DFT results

Task: estimate the r2SCAN (VASP) result for sodium interstitial at a coherent twin boundary (CTB) lying on (111) in boron monophosphide (space group F-43m, no. 216) (rotation-type twin boundary, +1 charge state, with respect to its preferred bulk site on the energetically favored side of the polar interface) (remark: not checked against measurements; uncertain by about 0.005 eV from the potential step across the fault).
Answer: site energy (4.9 Å from the fault's middle towards the cation face, beside 4 B) 0.047 eV and site energy (7.5 Å from the fault's middle towards the anion face, beside 4 P and 6 B) 0.917 eV

Q: What does ωB97M-V/SMD//B3LYP-D4 give for the aqueous cleavage of the Hf-O bond of Hf(OH)3-OTi(OH)3 (a cluster model of doped or mixed HfO2) by H2O2 (keeping its O-O bond) (3 further explicit waters, etchant at 1 mol/L, a path on which the metal first binds the new group) (remark: this method missed its lab check; the metal has fewer neighbors than in many solids, so may react far more easily than its film; the metal may hold too few waters; ωB97M-V's barriers on metals are below measured ones; forms with a further bridge, which can be much lower, were left out)?
A: The gas-phase electronic part of the Gibbs energy barrier at 25 °C is 37.5 kJ/mol, the continuum solvation part of the Gibbs energy barrier at 25 °C is 26.0 kJ/mol, the zero-point part of the Gibbs energy barrier at 25 °C is -6.9 kJ/mol, the thermal enthalpy part of the Gibbs energy barrier at 25 °C is -2.1 kJ/mol and the entropic (-TΔS) part of the Gibbs energy barrier at 25 °C is 3.2 kJ/mol.

Q: What does r2SCAN-D4/SMD//B3LYP-D4 with 12 explicit outer waters give for [GeCl(H2O)2]⁺(aq) = [GeCl(OH)(H2O)](aq) + H⁺(aq) (remark: the same calculation in ωB97M-V/SMD missed its lab check; the method's mean absolute error on like measurements is 2.6 log units)?
A: The pKa at 25 °C is 0.1.

Task: estimate the HSE06-D3(BJ) on r2SCAN+rVV10 geometries result for one B atom on free-standing monolayer 1H-WSe2 with two Se vacancies, one in each face and as close as they can be (at the transition state for passing through) (remark: bonds of the sheet break open).
Answer: net spin moment 1 μB and calculated gap between the filled and empty levels at Γ (in a periodic sheet of 79 atoms) 0.70 eV

Task: estimate the TASK on r2SCAN geometries result for F-43m BP containing 6.7×10²⁰ cm⁻³ of Sn_B defects (1.56% of B sites) (periodic neutral impurities, r2SCAN lattice of the undoped host, spin-orbit coupling neglected) (remark: the same calculation in HSE06 missed its lab check).
Answer: optical effective mass (undoped host with as many electrons in rigid bands) 0.352 m_e and unscreened plasma energy (undoped host with as many electrons in rigid bands) 1.62 eV

Task: estimate the r2SCAN meta-GGA result for a calcium–vacancy defect pair (Ca_Al–V_Al) in wurtzite aluminium nitride (μ_tot(q = -2) = 2 μB, μ_tot(q = -3) = 1 μB, q = -2 in a metastable atomic configuration) (remark: the pair isn't bound at some charges; such energies were too low in their lab check).
Answer: vertical emission energy if radiative (electron capture at charge -2) 2.16 eV, vertical photoionization energy (electron release from charge -3) 3.23 eV, vertical emission energy if radiative (hole capture at charge -3) 1.67 eV and vertical photoionization energy (hole release from charge -2) 2.75 eV

Task: estimate the DD-r2SCAN + one-dimensional multiphonon theory with HSE06 coupling result for N on O's site next to a vacancy of Ga in beta-Ga2O3 (space group C2/m) (on the Ga site with 4 O neighbours at a mean 1.84 Å and the O site with 3 Ga neighbours at a mean 1.87 Å, net spin 1 μB at charge -1 and 0 μB at charge -2, in a metastable form at charge -1) (remark: one charge is never the lowest (negative U); such values missed their lab check badly, and real capture can be far faster).
Answer: direct multiphonon capture cross-section at 300 K (electron capture at charge -1) 8.2e-18 cm²

Task: estimate the rev-vdW-DF2 result for the reaction CoCp(CO)2* → CoCp(CO)* + CO* on Co/Si-terminated CoSi(100) precovered with 5.1 I per nm² (surface cell area 1.56 nm²).
Answer: Co-O distance in the transition state (breaking bond) 2.65 Å, magnitude of the transition state's imaginary frequency (rigid slab) 121 cm-1, net Bader charge on the adsorbate in the transition state -0.44 e and zero-point correction to the forward barrier -0.06 eV